Computed values

When Al3BSb4 (R3m) is calculated with r2SCAN+rVV10, the formation energy is 0.0 eV/atom. When Ta2W4Ti (R-3m) is calculated with r2SCAN, the formation energy is 0.0 eV/atom. When In6NP5 (Pmm2) is calculated with HSE06, the computed smallest direct gap is 0.418 eV. When Pd5AuCu2 (I4/mmm) is calculated with PBEsol, the lowest optical phonon at the zone centre (negative if imaginary) is 63.80 cm⁻¹ and the resistivity from phonons at 300 K (along c) is 6.846 μΩ cm. When Sc2RuNi (P4/mmm) (under 5 GPa) is calculated with PBEsol, the density of states within about 0.2 eV of the Fermi level is 0.406 states/eV per atom. When InGa3AsBi3 (R3m) (cell parameters taken from InGa3AsSb3) is calculated with OFR2, the density of states within about 0.2 eV of the Fermi level is 0.105 states/eV per atom. We ran vdW-DF3-opt2 on Cs3RbPd2Te3Se (P1) (remark: doubtful) and found that its mean electron effective mass is 0.62 m_e. When Y2Cu3Si (R-3m) is calculated with PET-OMat-S (machine-learned potential), the shear modulus (Hill average) is 40.13 GPa, the Young's modulus (Hill average) is 104.8 GPa, the elastic constant C11 is 152.2 GPa, the elastic constant C12 is 64.78 GPa, the elastic constant C13 is 60.08 GPa and the elastic constant C33 is 137.8 GPa. When Ti2ZrVGe2 (P-4m2) (-1.5% biaxial (001) strain at constant perpendicular cell length) is calculated with HSEsol (remark: without LO-TO splitting), the highest zone-center phonon frequency is 363 cm-1. We ran LAK on MoSiGe (P3212) and found that its formation energy is -0.1 eV/atom. We ran PBEsol+U on ScAuO2 (R-3m) and found that its hole mass (harmonic mean over directions) is 0.375 m_e, its shear modulus (Hill average) is 42.62 GPa, its Young's modulus (Hill average) is 117.2 GPa, its elastic constant C11 is 219.9 GPa and its elastic constant C12 is 80.58 GPa. When LaYCu2 (Fm-3m) is calculated with PBEsol, the Drude plasma energy (mean over directions) is 4.799 eV, the resistivity times mean free path, ρλ (mean over directions) is 11.63 10⁻¹⁶ Ω m², the Poisson's ratio (Hill average) is 0.323, the longitudinal speed of sound in a polycrystal is 3.924 km/s, the transverse speed of sound in a polycrystal is 2.005 km/s and the elastic Debye temperature is 239.6 K.